DFT results

CuTlSe2 [I-42d], (110) surface, 6.2 Å film
functional: DFT-LDA
remark: doubtful: it includes the strain energy of another functional's geometry
surface energy: 0.51 J/m2

ilmenite-type ZnSnO3, substitutional In impurity at the Sn site (In_Sn), 1 out of 8
functional: GGA-PBE
lattice constant a: 5.384 Å
lattice constant c: 14.28 Å
mean distance from the doped site to its 6 nearest neighbours: 2.204 Å
change in volume per atom: 0.077 %